When HF + CF₃COOH (T = 280 °C, p = 15000 Pa) is calculated with B3LYP-D3(BJ) saddle energies with OrbMol vibrations in Eyring rates (remark: the pressure is the additive's, beside 1,000 Pa of HF), the additive-assisted fraction of nitride ER is 0.95, the base-10 logarithm of the etch rate of the nitride in nm/min is -1.34 and the log₁₀ S (selectivity for nitride) is 3.75.